DFT results

According to the study of doping limits (r2SCAN, against HSE06's band edges), triclinic HgTeO3 (P-1) has a n-type doping limit below the conduction-band bottom of 0.95 eV.
According to the study of doping limits (r2SCAN, against HSE06's band edges), monoclinic SnIn2O5 (C2/c) has a n-type doping limit below the conduction-band bottom of -1.05 eV and a p-type doping limit above the valence-band top of 2.29 eV.
According to the study of doping limits (r2SCAN, against HSE06's band edges), hexagonal ZrZn2ON2 (P6_3mc) has a n-type doping limit below the conduction-band bottom of 0.83 eV.
At the the study of doping limits (r2SCAN, against HSE06's band edges) level, BiTa3O9 (P21/m) shows a n-type doping limit below the conduction-band bottom of 1.24 eV and a p-type doping limit above the valence-band top of 1.73 eV.
According to the study of doping limits (r2SCAN, against HSE06's band edges), hexagonal Ga2S3 has a n-type doping limit below the conduction-band bottom of 0.20 eV and a p-type doping limit above the valence-band top of 0.28 eV.
According to the study of doping limits (r2SCAN+rVV10, against HSE06's band edges), Hg3Ti5Br10 (Cm) has a n-type doping limit below the conduction-band bottom of 1.50 eV.
At the the study of doping limits (r2SCAN, against HSE06's band edges) level, monoclinic Ga2MgS4 (C2/c) shows a n-type doping limit below the conduction-band bottom of 0.68 eV and a p-type doping limit above the valence-band top of 0.78 eV.
At the the study of doping limits (r2SCAN, against HSE06's band edges) level, tetragonal TiHf3O8 (I-42m) shows a n-type doping limit below the conduction-band bottom of 0.77 eV and a p-type doping limit above the valence-band top of 1.82 eV.
At the the study of doping limits (r2SCAN, against HSE06's band edges) level, monoclinic Ga4Mg5Li2Te12 (Pc) shows a n-type doping limit below the conduction-band bottom of 0.91 eV, a p-type doping limit above the valence-band top of 0.83 eV and a lower doping limit of 0.83 eV.
At the the study of doping limits (r2SCAN, against HSE06's band edges) level, monoclinic AlMgLiP2 (P2_1/c) shows a n-type doping limit below the conduction-band bottom of 0.59 eV.
At the the study of doping limits (r2SCAN, against HSE06's band edges) level, monoclinic Al2Zn4AgLiO8 (P2_1/c) shows a n-type doping limit below the conduction-band bottom of 1.07 eV, a p-type doping limit above the valence-band top of 1.00 eV and a lower doping limit of 1.00 eV.
According to the study of doping limits (r2SCAN+rVV10, against HSE06's band edges), monoclinic In4SbAsP2 (C2) has a n-type doping limit below the conduction-band bottom of -0.85 eV and a p-type doping limit above the valence-band top of -0.44 eV.
At the the study of doping limits (r2SCAN+rVV10, against HSE06's band edges) level, Cs2InBr5 (P4/mmm) shows a n-type doping limit below the conduction-band bottom of -0.15 eV.
At the the study of doping limits (r2SCAN, against HSE06's band edges) level, rhombohedral Al6Cd4O13 (R-3) shows a n-type doping limit below the conduction-band bottom of 0.38 eV and a p-type doping limit above the valence-band top of 1.53 eV.
At the the study of doping limits (r2SCAN, against HSE06's band edges) level, rutile SnO2 (P4_2/mnm) shows a n-type doping limit below the conduction-band bottom of -2.52 eV and a p-type doping limit above the valence-band top of 0.58 eV.
According to the study of doping limits (r2SCAN+rVV10, against HSE06's band edges), Ga4SnSb2Se (I-42m) has a n-type doping limit below the conduction-band bottom of 0.41 eV and a p-type doping limit above the valence-band top of 0.15 eV.
According to the study of doping limits (r2SCAN, against HSE06's band edges), tetragonal CdLiNaSiTe4 (I-4) has a n-type doping limit below the conduction-band bottom of 1.42 eV.
At the the study of doping limits (r2SCAN+rVV10, against HSE06's band edges) level, monoclinic OsMg15Br6Cl26 (C2/m) shows a n-type doping limit below the conduction-band bottom of 3.61 eV.
According to the study of doping limits (r2SCAN, against HSE06's band edges), tetragonal ScCuSr2O3Se (P4/nmm) has a n-type doping limit below the conduction-band bottom of 2.10 eV.
According to the study of doping limits (r2SCAN+rVV10, against HSE06's band edges), triclinic Sb2SeBr4 (P1) has a n-type doping limit below the conduction-band bottom of 1.28 eV.
According to the study of doping limits (r2SCAN+rVV10, against HSE06's band edges), ZnSnSbAs (Cc) has a n-type doping limit below the conduction-band bottom of -0.08 eV and a p-type doping limit above the valence-band top of -0.40 eV.
According to the study of doping limits (r2SCAN+rVV10, against HSE06's band edges), trigonal SnZn26Te27 (P3m1) has a n-type doping limit below the conduction-band bottom of 1.49 eV.
At the the study of doping limits (r2SCAN+rVV10, against HSE06's band edges) level, orthorhombic Ag2GeSe2S (Cmc2_1) shows a n-type doping limit below the conduction-band bottom of 0.18 eV, a p-type doping limit above the valence-band top of -0.22 eV and a lower doping limit of -0.22 eV.
According to the study of doping limits (r2SCAN, against HSE06's band edges), tetragonal AlAg2BSe4 (I-4) has a n-type doping limit below the conduction-band bottom of 1.35 eV.